DFT results

[RPBE-D3//r2SCAN+rVV10] Ru(EtCp)2 adsorbed on 4H-SiC(0001), with one OH on each top Si atom, coverage 1.02 per nm², intact (remark: not checked against measurements; an idealized termination): adsorption energy E_ads (negative = exothermic) = -0.73 eV
[RPBE//rev-vdW-DF2] Ru(acac)3 adsorbed on Ru(0001) precovered with 5.7 NH per nm², 1.59 nm² cell, acac: acetylacetonate (remark: the same calculation in rev-vdW-DF2 missed its lab check on clean surfaces): E_ads (negative if bound) = 2.17 eV, E_ads − E_ads(clean surface), positive if weaker = 1.12 eV
[HSE06-D3//r2SCAN+rVV10] H2S/β-Si3N4(0001) with 6.0 nm⁻² Si–H and 6.0 nm⁻² NH, undissociated, 0.67 molecules/nm² (remark: not checked against measurements): adsorption energy E_ads (negative = exothermic) = -0.33 eV
[vdW-DF2] AlH3(NMe3) adsorbed on bare Mo(110), undissociated, 0.89 molecules/nm² (remark: the same calculation in r2SCAN+rVV10 missed its lab check; at best metastable, as a reacted form is lower in r2SCAN+rVV10): adsorption energy E_ads (negative = exothermic) = -2.41 eV
[HSE06-D3//r2SCAN+rVV10] H2Se adsorption complex on an isolated two-dimensional MoS2 single layer, undissociated, 0.72 molecules/nm² (remark: not checked against measurements): adsorption energy E_ads (negative = exothermic) = -0.31 eV
[r2SCAN+rVV10] hexafluoroacetylacetone (enol) adsorbed on amorphous SiO2 with 4.1 OH per nm², undissociated, 0.69 molecules/nm² (remark: this method missed its lab check; one small patch, and a learned potential made the glass; the surface is metastable, as it has a lower form): adsorption energy E_ads (negative = exothermic) = -0.92 eV
[optB88-vdW//rev-vdW-DF2] ZrI4 adsorbed on Si-terminated ZrSi2(021) (axes c < a < b) (remark: the same calculation in rev-vdW-DF2 missed its lab check; some starts fell apart, so it may be short-lived): E_ads (negative if bound) = -2.26 eV, ΔE_f (vs. Zr(s), HI(g), H2(g)) = -7.60 eV
[RPA+rSE@PBEsol//r2SCAN+rVV10] aniline adsorbed on amorphous Al2O3 with 7.2 OH per nm², undissociated, 0.90 molecules/nm² (remark: not checked against measurements; one small patch, and a learned potential made the glass; the surface is metastable, as it has a lower form): adsorption energy E_ads (negative = exothermic) = -1.42 eV
[ωB97M-V//r2SCAN+rVV10] SiMe3(NHSiMe3) adsorbed on bare amorphous InGaZnO4, undissociated, 0.86 molecules/nm² (remark: not checked against measurements; one small patch, and a learned potential made the glass; a bond of the surface opens): adsorption energy E_ads (negative = exothermic) = -2.28 eV
[RPA+rSE@PBEsol//r2SCAN+rVV10] AlCl3 adsorbed on silicon (100)-(2×1) terminated with one Br per dimer atom, undissociated, 0.85 molecules/nm² (remark: not checked against measurements; counts from the monomer, though the vapour can be largely dimers): adsorption energy E_ads (negative = exothermic) = -0.52 eV
[r2SCAN+rVV10] TiCl4 on the bare IrO2(110) surface, undissociated, 0.83 molecules/nm² (remark: this method missed its lab check; partly dissociated, with a bond stretched by over 18%; the thin slab distorts; at best metastable, as a reacted form is lower in r2SCAN+rVV10): adsorption energy E_ads (negative = exothermic) = -2.19 eV
[RPBE//rev-vdW-DF2] Rh(acac)3 adsorbed on Rh(111) precovered with 0.6 acac per nm², 1.57 nm² cell, acac: acetylacetonate (remark: the same calculation in rev-vdW-DF2 missed its lab check on clean surfaces): E_ads (negative if bound) = 1.95 eV, E_ads − E_ads(clean surface), positive if weaker = 0.40 eV
[r2SCAN+rVV10] N2H4 on (2×1) Si0.5Ge0.5(100) with the dimer dangling bonds saturated by hydrogen, one H per dimer atom, undissociated, 0.82 molecules/nm² (remark: not checked against measurements; one random arrangement of the alloy): adsorption energy E_ads (negative = exothermic) = -0.34 eV
[rev-vdW-DF2] Cu(iPr-amd) adsorbed on Al-terminated θ-CuAl2(001), iPr-amd: N,N'-diisopropylacetamidinate (remark: this method missed its lab check): E_ads (negative if bound) = -4.31 eV, E_f (vs. Cu(s), CH4(g), NH3(g), H2(g)) = 5.27 eV
[HSE06-D3//r2SCAN+rVV10] EtNH2 adsorbed on bare anatase TiO2(101), coverage 0.86 per nm², intact: adsorption energy E_ads (negative = exothermic) = -1.54 eV
[optB88-vdW//rev-vdW-DF2] SiF3CH3/NiSi(111) with mixed Ni/Si termination (remark: the same calculation in rev-vdW-DF2 missed its lab check): E_ads (negative if bound) = -0.40 eV, formation energy referenced to gas-phase CH4, SiH4, HF and H2 = -4.42 eV
[r2SCAN+rVV10] InCl3 on the bare TiN(100) surface, undissociated, 0.86 molecules/nm² (remark: this method missed its lab check; partly dissociated, with a bond stretched by over 18%; counts from the monomer, though the vapour can be largely dimers): adsorption energy E_ads (negative = exothermic) = -4.27 eV
[r2SCAN+rVV10] AlMe2Cl adsorbed on AlN(0001), with NH2 on three in four of the top Al atoms and NH3 on the rest, undissociated, 1.00 molecules/nm² (remark: not checked against measurements; the slab has an unscreened polarization field; counts from the monomer, though the vapour can be largely dimers): adsorption energy E_ads (negative = exothermic) = -1.41 eV
[r2SCAN+rVV10 in VASP] HF on bare CoSi2(111) terminated by a Si-Co-Si trilayer, undissociated, 0.91 molecules/nm² (remark: not checked against measurements): adsorption energy E_ads (negative = exothermic) = -0.23 eV
[rev-vdW-DF2] SiCl2F2 adsorbed on Si-terminated TaSi2(10-12) (remark: this method missed its lab check): E_ads (negative if bound) = -0.33 eV, formation energy referenced to gas-phase HF, SiH4, HCl and H2 = -4.46 eV
[ωB97M-V//r2SCAN+rVV10] F/m-ZrO2(001), hydroxylated, 7.5 bridging OH nm⁻², coverage of 0.93 nm⁻² (remark: not checked against measurements; a bond of the surface opens): adsorption energy E_ads (negative = exothermic) = -2.27 eV, adsorption energy E_ads, with ½ E(F2) as the adsorbate reference = -1.45 eV
[RPBE-D3//r2SCAN+rVV10] ZnMe2 adsorbed on bare wurtzite ZnO(10-10), undissociated, 0.75 molecules/nm² (remark: not checked against measurements; at best metastable, as a reacted form is lower in r2SCAN+rVV10): adsorption energy E_ads (negative = exothermic) = -1.12 eV
[rev-vdW-DF2//r2SCAN+rVV10] atomic N adsorbed on bare bixbyite In2O3(111), coverage of 0.56 nm⁻² (remark: not checked against measurements; the gap nearly closes, so it's sensitive to the cell and method; a bond of the surface opens): adsorption energy E_ads (negative = exothermic) = -2.58 eV, adsorption energy E_ads, with ½ E(N2) as the adsorbate reference = 2.58 eV
[RPBE-D3//r2SCAN+rVV10] SiMe3(OEt) adsorbed on diamond(100)-(2×1), with one H on each dimer atom, undissociated, 0.99 molecules/nm² (remark: not checked against measurements): adsorption energy E_ads (negative = exothermic) = -0.50 eV
[ωB97M-V//r2SCAN+rVV10] SiMe2(NMe2)2 adsorbed on amorphous HfO2 with 6.7 OH per nm², undissociated, 0.84 molecules/nm² (remark: not checked against measurements; one small patch, and a learned potential made the glass): adsorption energy E_ads (negative = exothermic) = -1.37 eV
[r2SCAN+rVV10//rev-vdW-DF2] CH2CHOH on Ni(111) (remark: the same calculation in rev-vdW-DF2 missed its lab check): E_ads (negative if bound) = -1.24 eV, formation energy relative to CH4(g), H2O(g) and H2(g) = 2.04 eV
[rev-vdW-DF2] adsorbed SiCl3OCH(CH3)2 on Si–Ti-terminated C54-TiSi2(131) (lattice constants ordered a < b < c) (remark: this method missed its lab check): E_ads (negative if bound) = -1.19 eV, E_f vs. CH4(g), H2O(g), SiH4(g), HCl(g) and H2(g) = -2.46 eV
[rev-vdW-DF2] Al(CH3)3(ads) on NiAl(110) (Al/Ni-terminated, precovered with Cp at 3.7 × 10¹⁴ cm⁻²), 1.64 nm² surface supercell (remark: this method missed its lab check on clean surfaces; it may split as it lands): E_ads (negative if bound) = -0.68 eV
[RPBE//rev-vdW-DF2] RhF6 adsorbed at the Si-terminated (011) face of MnP-structured RhSi, with axes b < a < c (remark: the same calculation in rev-vdW-DF2 missed its lab check): E_ads (negative if bound) = -5.44 eV, ΔE_f (vs. Rh(s), HF(g), H2(g)) = 1.91 eV
[rev-vdW-DF2//r2SCAN+rVV10] SiF4 on the bare MgO(100) surface, undissociated, 0.71 molecules/nm² (remark: not checked against measurements): adsorption energy E_ads (negative = exothermic) = -1.49 eV
[rev-vdW-DF2] Ir(CH2CHCH2)(CO)3 on Ir(111) (remark: this method missed its lab check; a bond is so stretched that an adsorbate may be little more than its pieces; a ligand is bound by another atom than usual; some starts fell apart, so it may be short-lived): E_ads (negative if bound) = -3.91 eV, E_f (vs. Ir(s), CH4(g), H2O(g), H2(g)) = 5.79 eV
[RPBE//rev-vdW-DF2] IrH(PF3)4/IrAl(110) with mixed Al/Ir termination (remark: the same calculation in rev-vdW-DF2 missed its lab check): E_ads (negative if bound) = 0.30 eV, E_f (vs. Ir(s), HF(g), PH3(g), H2(g)) = -5.48 eV